| formula | case | functional | remark | result |
|---|---|---|---|---|
| amorphous InGaZnO4 | O atom (neighbours Ga at 1.79 Å (which has 4 O), Zn at 1.93 Å (4 O), Zn at 1.94 Å (4 O)), defect-free, quenched sample 8, 1 eV broadening, energy scale calibrated to ZnO's measured peak | r²SCAN with half a core hole | not checked against measurements; a learned potential made the glass | maximum cross-section σ_max of the 1st of 2 O K-edge absorption peaks 1.27 Mb; X-ray absorption cross-section σ at the 2nd of 2 O K-edge peaks 0.43 Mb |
| amorphous form of In2O3 | O atom (neighbours In at 2.08 Å (which has 4 O), In at 2.19 Å (4 O), In at 2.24 Å (5 O), In at 2.29 Å (7 O); 2.55 Å from the defect) at an O vacancy (charge 0; the missing O was bonded to 3 In; nearest metals In at 1.8 Å, In at 1.8 Å, In at 2.5 Å, In at 3.4 Å and In at 3.7 Å), convolved with a 1 eV broadening function, energies calibrated on the observed peak of ZnO | r²SCAN with a full core hole | not checked against measurements; a learned potential made the glass | maximum cross-section σ_max of the 1st of 3 O K-edge absorption peaks 1.09 Mb; X-ray absorption cross-section σ at the 2nd of 3 O K-edge peaks 0.60 Mb; σ_abs at the 3rd of 3 O K-edge peaks 0.47 Mb |
| a-InGaZnO (In:Ga:Zn = 2:1:1) | O atom (neighbours Ga at 1.96 Å (which has 4 O), In at 2.12 Å (5 O), Zn at 2.13 Å (4 O), In at 2.16 Å (5 O)), defect-free quenched configuration #2, spectral broadening 1 eV, measured ZnO peak used as the energy calibration standard | r²SCAN with half a core hole | not checked against measurements; a learned potential made the glass | maximum cross-section σ_max of the 1st of 4 O K-edge absorption peaks 0.80 Mb; X-ray absorption cross-section σ at the 2nd of 4 O K-edge peaks 1.23 Mb; σ_abs at the 3rd of 4 O K-edge peaks 1.13 Mb; absolute height of the 4th of 4 oxygen K-edge XAS peaks 0.50 Mb |
| amorphous In-Ga oxide (In:Ga = 3:1) | O atom (neighbours Ga at 1.83 Å (which has 4 O), In at 2.12 Å (5 O), In at 2.14 Å (6 O); 3.62 Å from the defect) at an O vacancy (charge 0; the missing O was bonded to 2 In and 1 Ga; nearest metals Ga at 1.6 Å, In at 2.0 Å, In at 2.6 Å, In at 2.9 Å and In at 3.7 Å), 1 eV broadening, energy scale calibrated to ZnO's measured peak | r²SCAN with half a core hole | not checked against measurements; a learned potential made the glass | maximum cross-section σ_max of the 1st of 2 O K-edge absorption peaks 1.21 Mb; X-ray absorption cross-section σ at the 2nd of 2 O K-edge peaks 0.99 Mb |
| a-InGaZnO (In:Ga:Zn = 3:1:1) | O atom (neighbours In at 2.06 Å (which has 7 O), In at 2.09 Å (6 O), In at 2.15 Å (5 O)), defect-free quenched configuration #1, spectral broadening 1 eV, measured ZnO peak used as the energy calibration standard | LAK with a full core hole on r²SCAN geometries | not checked against measurements; a learned potential made the glass | maximum cross-section σ_max of the 1st of 3 O K-edge absorption peaks 0.94 Mb; X-ray absorption cross-section σ at the 2nd of 3 O K-edge peaks 0.63 Mb; σ_abs at the 3rd of 3 O K-edge peaks 0.70 Mb |
| a-InGaZnO (In:Ga:Zn = 1:3:6) | O atom (of a hydroxyl; neighbours Ga at 1.89 Å (which has 4 O), Zn at 2.06 Å (4 O); H at 0.965 Å; 0.97 Å from the defect) at interstitial H (charge +1; as a hydroxyl; nearest metals Ga at 2.4 Å, Zn at 2.6 Å, Zn at 2.7 Å, Zn at 2.8 Å and Ga at 3.2 Å), convolved with a 1 eV broadening function, energies calibrated on the observed peak of ZnO | r²SCAN with a full core hole | not checked against measurements; a learned potential made the glass | maximum cross-section σ_max of the 1st of 4 O K-edge absorption peaks 1.09 Mb; X-ray absorption cross-section σ at the 2nd of 4 O K-edge peaks 1.04 Mb; σ_abs at the 3rd of 4 O K-edge peaks 0.64 Mb; absolute height of the 4th of 4 oxygen K-edge XAS peaks 0.46 Mb |
| amorphous Ga2O3 | O atom (neighbours Ga at 1.82 Å (which has 4 O), Ga at 1.89 Å (4 O), Ga at 2.11 Å (5 O); 2.31 Å from the defect) at an O vacancy (charge +2; the missing O was bonded to 4 Ga; nearest metals Ga at 2.1 Å, Ga at 2.2 Å, Ga at 2.3 Å, Ga at 2.4 Å and Ga at 3.3 Å), 1 eV broadening, energy scale calibrated to ZnO's measured peak | r²SCAN with half a core hole | not checked against measurements; a learned potential made the glass | maximum cross-section σ_max of the 1st of 2 O K-edge absorption peaks 1.19 Mb; X-ray absorption cross-section σ at the 2nd of 2 O K-edge peaks 1.09 Mb |
| a-InGaZnO (In:Ga:Zn = 1:3:2) | O atom (neighbours Ga at 1.87 Å (which has 4 O), Ga at 1.91 Å (4 O), Zn at 2.04 Å (4 O)), defect-free quenched configuration #2, spectral broadening 1 eV, measured ZnO peak used as the energy calibration standard | r²SCAN with half a core hole | not checked against measurements; a learned potential made the glass | maximum cross-section σ_max of the 1st of 3 O K-edge absorption peaks 1.43 Mb; X-ray absorption cross-section σ at the 2nd of 3 O K-edge peaks 1.26 Mb; σ_abs at the 3rd of 3 O K-edge peaks 0.51 Mb |
| amorphous In-Ga-O with In:Ga = 1:1 | O atom (neighbours Ga at 1.84 Å (which has 4 O), Ga at 1.84 Å (4 O), In at 2.08 Å (5 O)), defect-free quenched configuration #4, spectral broadening 1 eV, measured ZnO peak used as the energy calibration standard | r²SCAN with a full core hole | not checked against measurements; a learned potential made the glass | maximum cross-section σ_max of the 1st of 2 O K-edge absorption peaks 1.22 Mb; X-ray absorption cross-section σ at the 2nd of 2 O K-edge peaks 0.79 Mb |